PbSi4C (Imm2), -1.2% uniaxial strain along [010]
functional: r²SCAN
remark: doubtful: the k-mesh, or the interpolation on it, may be too coarse; without LO-TO splitting
maximum zone-center phonon frequency (no LO-TO splitting): 621 1/cm

ScGa2AlN4 (P3m1), -3% biaxial strain in the (0001) plane
functional: OFR2
strain-induced change in total energy: 26.02 meV/atom
half-trace of the in-plane stress tensor (compression negative): -11.85 GPa

NbPt2 (Immm), +3% shear strain between [100] and [001]
functional: GGA-PBEsol
density of states N(E) averaged over approximately EF ± 0.2 eV: 0.533 states/eV per atom
average Fermi velocity: 6.263 10⁵ m/s
strain-induced change in total energy: 3.622 meV/atom
shearing stress (τ): 2.490 GPa

monoclinic K3GaP2O8 (C2/m)
functional: r²SCAN
d_avg (K site to first-shell neighbours): 2.771 Å